1. 8-formula-unit CaTiO3 perovskite supercell with 6 La substituted for Ca and 6 Al for Ti, one quasi-random cell, stress-free, space group Amm2, pseudocubic axes a ≤ b ≤ c, single domain at 0 K and fixed strain: GGA-PBEsol (remark: not checked against measurements; r2SCAN+rVV10 overestimates undoped CaTiO3's permittivity) permittivity between fields of ±1 MV/cm (along a) 40.8, polarization induced by 1 MV/cm (along a) 3.53 μC/cm², energy density stored at 1 MV/cm (along a) 1.77 J/cm³
2. non-crystalline Ga-Zn oxide of metal composition Ga:Zn = 1:1, Zn atom (bonded to 4 O at 1.88 to 2.13 Å), defect-free, melt-quenched sample 1: HSE06 on r2SCAN geometries (remark: such values missed their lab check; a learned potential made the glass) quadrupole coupling C_Q of ⁶⁷Zn 26.0 MHz
3. the gas-phase dissociation InCl2(NiPr2)⁻ → InCl2⁻ + NiPr2: ωB97M-V//ωB97X-D3(BJ) (remark: not checked against measurements) dissociation energy at 0 K 0.88 eV
4. a-InGaZnO (In:Ga:Zn = 2:1:2), 15 O atoms (those within 4 Å of the defect) at an O vacancy holding one H (charge -1; as H on metal; the missing O was bonded to 3 In and 1 Ga; nearest metals Ga at 1.6 Å, In at 2.2 Å, In at 2.4 Å, In at 2.5 Å and Ga at 3.4 Å): r²SCAN (remark: not checked against measurements; a learned potential made the glass; it may ionize in a larger cell; metals trap two of the electrons, and in HSE06 such forms are almost never as stable as charge +1; includes a lasting rearrangement of the glass; without the cell's charged background, about 0.2 eV higher per unit of positive charge) mean initial-state O 1s binding-energy shift (relative to the same atoms without the defect) -0.11 eV
5. HfCp2Cl2 adsorbed on α-cristobalite SiO2(101) with 2.4 OSiMe3 and 2.4 OH per nm², 0.61 intact molecules per nm²: HSE06-D3//r2SCAN+rVV10 (remark: not checked against measurements; distant slab atoms move, so it may depend on the cell's size; one of several forms of this termination) adsorption energy (negative if bound) -0.69 eV
6. aqueous half-reaction [MoOF2(OH)2]⁻ + H2O + H⁺ + e⁻ ⇌ [MoF2(OH)3(H2O)]⁻: PBE0-D3(BJ)/SMD//B3LYP-D4 with no outer waters (remark: the same calculation in ωB97M-V/SMD missed its lab check; the method's mean absolute error on like measurements is 0.38 V) standard reduction potential vs SHE -0.63 V
7. Sn substituting for In near the a-Al2O3/a-In3GaZn2O8 interface, 6.6 angstroms inside the In3GaZn2O8 (amorphous) from interface 1: TASK (remark: one site in one model; shallow levels aren't counted) stable charge across the gap of amorphous In3GaZn2O8 1 e
8. atomic O on the β-Si3N4(0001) surface carrying 6.0 OH and 6.0 NH per nm², 0.67 adsorbates per nm²: RPBE-D3//r2SCAN+rVV10 (remark: not checked against measurements; the surface is metastable, as it has a lower form; a bond of the surface opens) adsorption energy (negative if bound) -2.24 eV, adsorption energy (against half a free O2 molecule) 0.66 eV
9. Sn in place of one Al atom in the top plane of the Al-terminated Al3Ta(110) surface: rev-vdW-DF2 (remark: this method missed its lab check on pure metals) substitution energy (Sn taken from solid α-Sn, Al returned to solid Al) -0.06 eV, segregation energy (from the like site 5.3 Å deep, negative if this site is favored) -1.12 eV
10. O vacancy close to the o-Hf0.5Zr0.5O2(100)/a-SiO2 heterointerface, 0.7 Å into the amorphous SiO2 from interface 2, at a site bonded to 1 Hf + 1 Si, Fermi level at the VBM of orthorhombic Hf0.5Zr0.5O2, against O2 molecules: r²SCAN (remark: one site in one model; includes a wider rearrangement of the stack; probably a metastable form; not checked against measurements) formation energy (charge +2) -2.46 eV
11. monoclinic HfO2 (space group P21/c), Sn on Hf's site next to interstitial O, charge +2, atom: O with 2 O at 1.46 to 1.51 Å and 2 Hf at 2.26 to 2.60 Å, part of the defect: HSE06 ΔSCF on r2SCAN geometries (remark: such values missed their lab check) core-level O 1s binding-energy shift (relative to the mean over O's sites in the perfect crystal) 6.01 eV
12. Ni-site Si at the [1-10] symmetric tilt Σ3 (111) grain boundary in CsCl-type NiAl, one impurity atom per 0.57 nm²: RPBE (remark: not checked against measurements) Rice-Wang change in the work of separation per solute atom (negative if embrittling) (solute left where the cleavage finds it) -0.74 eV
13. aqueous conversion of [Cu(C3H6NO2)(H2O)4]⁺ (octahedral, doublet, ligand bound by 1 amine N and 1 carboxyl O) to [Cu(C3H6NO2)(H2O)2]⁺ (square planar, doublet, ligand bound by 1 amine N and 1 carboxyl O), balanced by liquid water; ligand, in any protonation state: L-alaninate: ωB97M-V/SMD//B3LYP-D4 with no outer waters (remark: not checked against measurements) standard Gibbs energy change at 25 °C 7.1 kJ/mol
14. a-InGaZnO (In:Ga:Zn = 1:2:1), Ga atom (neighbours O at 1.89, 1.90, 1.91, 1.96 and 2.03 Å; nearest metal Zn at 2.87 Å), defect-free, melt-quenched sample 2: LAK ΔSCF on r2SCAN geometries (remark: not checked against measurements; a learned potential made the glass) core-level Ga 2p binding-energy shift (relative to its element's mean in the defect-free film) -0.05 eV
15. the aqueous oxidation of the Ge-H bond of Ge(GeH3)3-H (a cluster model of germanium) by HO2⁻, 3 further explicit waters, etchant at 1 mol/L, one-step oxidation: ωB97M-V/SMD//B3LYP-D4 (remark: this method missed its lab check; the change with temperature is unreliable; probably too high, as this functional overestimates saddles with a long O-O bond; ωB97M-V's barriers for Ge and SiGe are far above those from measured etch rates) Gibbs energy barrier at 80 °C (largest rise from the reactants or any minimum reached first) 136.8 kJ/mol, log10 of the Eyring rate per bond in s⁻¹ (80 °C, 1 mol/L of etchant) -7.4
16. H-covered Ge(001)-2×1, with one Sb atom as the first atom's partner in its dimer, reaction H* + H* → H2(g) (recombinative desorption) at neighbouring atoms of two dimers in one row (Ge-H and Ge-H), no H on Sb, 2.56 nm² cell: RPBE//r2SCAN+rVV10 (remark: r2SCAN+rVV10 missed its lab check on barriers) activation barrier 1.41 eV, reverse barrier (from the adsorbed products) 0.36 eV